Simulation summary

We ran DFT-r2SCAN on the point defect Re_Al in Al3GaP4 (P-43m) (alloy with ordered site occupancies) and found that its Re–P nearest-neighbour bond length for charge +2 is 2.32 Å, its rhenium displacement from the lattice site in the +2 charge state is 0.01 Å, its Re–P nearest-neighbour bond length for charge +1 is 2.32 Å, its rhenium displacement from the lattice site in the +1 charge state is 0.01 Å, its Re–P nearest-neighbour bond length for charge 0 is 2.32 Å and its rhenium displacement from the lattice site in the 0 charge state is 0.01 Å.